Computed values

compound  space group  theory  result
orthorhombic SnAu₅Ca₆  Immm  DFT (r2SCAN)  plasma frequency 4.59 eV; √⟨v_F²⟩ 6.43 ×10⁵ m/s; ρ0λ product 16.1 ×10⁻¹⁶ Ω m²; lowest free-carrier plasma energy 4.34 eV; ωp,max 4.73 eV; ρ × λ (best axis) 15.1 ×10⁻¹⁶ Ω m²
cubic InPtV₆  Pm-3  DFT (r2SCAN)  plasma frequency 2.13 eV; √⟨v_F²⟩ 1.60 ×10⁵ m/s; ρ0λ product 19.6 ×10⁻¹⁶ Ω m²
VWCo6  P-6m2  DFT (r2SCAN)  plasma frequency 2.73 eV; √⟨v_F²⟩ 3.67 ×10⁵ m/s; ρ0λ product 28.3 ×10⁻¹⁶ Ω m²; lowest free-carrier plasma energy 2.55 eV; ωp,max 3.04 eV; ρ × λ (best axis) 20.8 ×10⁻¹⁶ Ω m²
IrZn5  Cmmm  DFT (r2SCAN)  plasma frequency 6.32 eV; √⟨v_F²⟩ 8.48 ×10⁵ m/s; ρ0λ product 10.8 ×10⁻¹⁶ Ω m²; lowest free-carrier plasma energy 5.69 eV; ωp,max 7.29 eV; ρ × λ (best axis) 8.60 ×10⁻¹⁶ Ω m²
tetragonal ordered SrAu₂Sn₁.₅Ge₀.₅  P-4m2  DFT (r2SCAN)  plasma frequency 4.67 eV; √⟨v_F²⟩ 7.33 ×10⁵ m/s; ρ0λ product 17.4 ×10⁻¹⁶ Ω m²; lowest free-carrier plasma energy 3.61 eV; ωp,max 5.11 eV; ρ × λ (best axis) 14.3 ×10⁻¹⁶ Ω m²
orthorhombic Y₄SnCBi  Cmcm  DFT (r2SCAN)  plasma frequency 2.33 eV; √⟨v_F²⟩ 3.09 ×10⁵ m/s; ρ0λ product 30.4 ×10⁻¹⁶ Ω m²; lowest free-carrier plasma energy 2.30 eV; ωp,max 2.37 eV; ρ × λ (best axis) 29.2 ×10⁻¹⁶ Ω m²
CaPtN  P42/mmc  DFT (r2SCAN)  plasma frequency 4.96 eV; √⟨v_F²⟩ 7.35 ×10⁵ m/s; ρ0λ product 14.9 ×10⁻¹⁶ Ω m²; lowest free-carrier plasma energy 0.95 eV; ωp,max 6.04 eV; ρ × λ (best axis) 10.1 ×10⁻¹⁶ Ω m²
hexagonal RhNi₃CaC  P6/mmm  DFT (r2SCAN)  plasma frequency 2.26 eV; √⟨v_F²⟩ 2.15 ×10⁵ m/s; ρ0λ product 22.8 ×10⁻¹⁶ Ω m²; lowest free-carrier plasma energy 1.94 eV; ωp,max 2.79 eV; ρ × λ (best axis) 14.9 ×10⁻¹⁶ Ω m²
SrIr6SiAs3  P-6m2  DFT (r2SCAN)  plasma frequency 3.03 eV; √⟨v_F²⟩ 3.82 ×10⁵ m/s; ρ0λ product 21.5 ×10⁻¹⁶ Ω m²; lowest free-carrier plasma energy 2.42 eV; ωp,max 3.29 eV; ρ × λ (best axis) 18.3 ×10⁻¹⁶ Ω m²
tetragonal Zn₁₂Tm  I4/mmm  DFT (r2SCAN)  plasma frequency 5.95 eV; √⟨v_F²⟩ 10.8 ×10⁵ m/s; ρ0λ product 15.7 ×10⁻¹⁶ Ω m²; lowest free-carrier plasma energy 5.22 eV; ωp,max 7.19 eV; ρ × λ (best axis) 11.1 ×10⁻¹⁶ Ω m²
Y3Ni6Si2  Im-3m  DFT (r2SCAN)  plasma frequency 1.38 eV; √⟨v_F²⟩ 2.20 ×10⁵ m/s; ρ0λ product 60.7 ×10⁻¹⁶ Ω m²
trigonal GaNi₂  P-3m1  DFT (r2SCAN)  plasma frequency 4.67 eV; √⟨v_F²⟩ 4.70 ×10⁵ m/s; ρ0λ product 11.0 ×10⁻¹⁶ Ω m²; lowest free-carrier plasma energy 3.48 eV; ωp,max 5.16 eV; ρ × λ (best axis) 9.11 ×10⁻¹⁶ Ω m²